Simulation summary

According to DFT-r2SCAN, Al (Fm-3m) (at 4 GPa) has a unit-cell parameter a of 3.938 Å, a theoretical density of 2.935 g/cc, an average nearest-neighbor distance of 2.784 Å, a min. Al–1NN distance of 2.784 Å, a longest Al bond length in the first coordination shell of 2.784 Å and a volume change of -3.819 %. Experiment gives Al (Fm-3m) at ambient pressure a = 4.05 Å and a density of 2.69 g/cm³ (298 K, pure).